Calculated properties

| Compound | Symmetry | System | Functional | Remark | Result |
|---|---|---|---|---|---|
| SnGe$_2$SiO$_8$ | #47 | biaxial ε$_∥$ = -1.5%, (001) plane | MACE-MPA-0 (machine-learned potential) | - | strain-induced change in total energy 9.188 meV atom⁻¹; average in-plane normal stress (+ tensile, − compressive) -10.09 GPa |
| InOCl | - | 2D sheet, +1.2% in-plane biaxial strain | optB88-vdW | - | strain-induced change in total energy 2.544 meV atom⁻¹; avg. in-plane σ$_{2D}$ (tension > 0) 1.359 N/m |
| Pt$_4$AlTlP$_3$I$_3$ | #156 | uniaxial [0001] strain of -3% | DFT (PBE) | doubtful: it relaxed to a cell whose proportions differ from the given one's by over 8% | strain-induced change in total energy 0.580 meV atom⁻¹; stress along the uniaxial loading direction (positive for tension) -0.431 GPa |
| ScCdInO$_4$ | #160 | biaxial ε$_∥$ = -3%, (11-20) plane | PET-OMAD-S (machine-learned potential) | - | strain-induced change in total energy 12.22 meV atom⁻¹; average in-plane normal stress (+ tensile, − compressive) -4.652 GPa |